[transition-state theory on optB88-vdW//r2SCAN+rVV10] clean Ru(0001) surface, (cyclopentadienyl)tris(dimethylamido)hafnium adsorbed on a full inhibitor layer of hexanethiol (bound by HexSH → C6H13S* + ½ H2; 5.7 per nm²), less one molecule per cell,, 1.57 nm² supercell (remark: not checked against measurements; with estimated vibrations): 150 °C rate constant for desorption as the intact molecule, as log10(k/s⁻¹) = 8.6, 250 °C rate constant for desorption as the intact molecule, as log10(k/s⁻¹) = 10.7, 350 °C rate constant for desorption as the intact molecule, as log10(k/s⁻¹) = 12.0
[transition-state theory on optB88-vdW//r2SCAN+rVV10] methylated amorphous SiO2 (a model of SiOCH), with 2.8 Si-CH3 and 1.4 OH per nm², tricarbonyl(trimethylenemethane)ruthenium adsorbed on a full inhibitor layer of tris(dimethylamino)(methyl)silane (bound by SiMe(NMe2)3 + H* → SiC5H15N2* + C2H7N; 0.7 per nm²), 1.45 nm² cell (remark: not checked against measurements; one patch of a glass that a learned potential made; the slab may have a lower form; with estimated vibrations): 150 °C rate constant for desorption as the intact molecule, as log10(k/s⁻¹) = 9.7, 250 °C rate constant for desorption as the intact molecule, as log10(k/s⁻¹) = 11.2, 350 °C rate constant for desorption as the intact molecule, as log10(k/s⁻¹) = 12.2
[transition-state theory on HSE06-D3(BJ)//r2SCAN+rVV10] a-Si3N4 surface bearing 4.3 NH2 groups and 4.3 NH groups per nm², (cyclopentadienyl)tris(dimethylamido)hafnium adsorbed on a full inhibitor layer of 2,2,6,6-tetramethyl-3,5-heptanedione (enol) (bound by Hthd + NH2* → C11H19O2* + NH3; 1.7 per nm²), 1.16 nm² supercell (remark: not checked against measurements; one patch of a glass that a learned potential made; the slab has a lower form; with estimated vibrations): 150 °C rate constant for desorption as the intact molecule, as log10(k/s⁻¹) = 11.5, 250 °C rate constant for desorption as the intact molecule, as log10(k/s⁻¹) = 13.0
[transition-state theory on optB88-vdW//r2SCAN+rVV10] clean TiN(100), tetrakis(dimethylamido)hafnium adsorbed on a full inhibitor layer of butanethiol (bound by BuSH → C4H9S* + ½ H2; 5.6 per nm²), 1.78 nm² supercell (remark: not checked against measurements; its electronic state is in doubt; the reference layer relaxed to a lower form; with estimated vibrations): 150 °C rate constant for desorption as the intact molecule, as log10(k/s⁻¹) = 11.6
[transition-state theory on rev-vdW-DF2//r2SCAN+rVV10] clean W(110) surface, tetraisopropoxohafnium adsorbed on a full inhibitor layer of (dimethylamino)trimethylsilane (bound by SiMe3(NMe2) → SiC5H14N* + ½ H2; 2.0 per nm²), 1.48 nm² supercell (remark: not checked against measurements; with estimated vibrations): 150 °C rate constant for desorption as the intact molecule, as log10(k/s⁻¹) = 12.6
[transition-state theory on ωB97M-V//r2SCAN+rVV10] amorphous Al2O3 with 7.2 OH per nm², H2 adsorbed on a full inhibitor layer of butylphosphonic acid (bound by BuPO3H2 + OH* → PC4H10O3* + H2O; 5.4 per nm²), 1.11 nm² cell (remark: r2SCAN+rVV10 missed its lab check on layers' densities and losses; one patch of a glass that a learned potential made; the reference surface relaxed to a lower form; the slab has a lower form): 150 °C rate constant for desorption as the intact molecule, as log10(k/s⁻¹) = 12.9, 250 °C rate constant for desorption as the intact molecule, as log10(k/s⁻¹) = 12.9, 350 °C rate constant for desorption as the intact molecule, as log10(k/s⁻¹) = 12.8, 450 °C rate constant for desorption as the intact molecule, as log10(k/s⁻¹) = 12.8